Simulation summary

r²SCAN run on Ni1 Sc1 Si3 [Cmmm, #65] finished: magnetic moment per atom = 0.00 μB per atom
vdW-DF3-opt2 run on As2 Ta1 [C2/m, #12] finished: magnetic moment per atom = 0.00 μB per atom
GGA-PBE run on Si2 Y3 [P4/mbm, #127] finished: magnetic moment per atom = 0.00 μB per atom
r2SCAN+U run on K2NiF5 [P4/mmm] finished: magnetic moment per atom = 0.00 μB per atom
r²SCAN run on K2 O6 Re1 Sc1 [P4mm, #99] finished: magnetic moment per atom = 0.00 μB per atom
r²SCAN run on β-Cd3TeO6 finished: magnetic moment per atom = 0.00 μB per atom
r2SCANh run on K2Cd(TeO3)2 [R-3m] finished: magnetic moment per atom = 0.00 μB per atom
r²SCAN run on Bi2 In1 O6 Sc1 [R3, #146] finished: magnetic moment per atom = 0.00 μB per atom
r²SCAN run on La1 Na1 Nb4 O12 [Pmm2, #25] finished: magnetic moment per atom = 0.00 μB per atom
r²SCAN run on Ag2 Dy1 In1 [Fm-3m, #225] (remark: 4f moments left out) finished: magnetic moment per atom = 0.00 μB per atom
r2SCAN+rVV10 run on Rb2 Se3 [Cmc21, #36] finished: magnetic moment per atom = 0.00 μB per atom
r²SCAN run on CsTaO3 [Pmma] finished: magnetic moment per atom = 0.00 μB per atom